[DFT-HSE06] Al25Hf12.5O62.5 glass, point defect F_O, mean over sites (remark: this method failed its lab check; a learned potential made the glass; the carrier often lies away from the defect): (1+/0) level relative to the valence band maximum = 5.08 eV, (1+/0) level's depth below the conduction band minimum = 0.65 eV, (1+/1−) level relative to the valence band maximum = 4.86 eV, (1+/1−) level's depth below the conduction band minimum = 0.88 eV
[DFT-r2SCAN] La40O60 glass, point defect N_i, mean over sites (remark: the same calculation in HSE06 failed its lab check; a learned potential made the glass): (1+/3−) level relative to the valence band maximum = 1.70 eV